Si2(CN2)N2 (Aea2), (011) surface, ending in Si over N; DFT (r2SCAN); mean surface energy: 1.81 J/m²; mean tensile surface stress averaged over directions: -0.7 N/m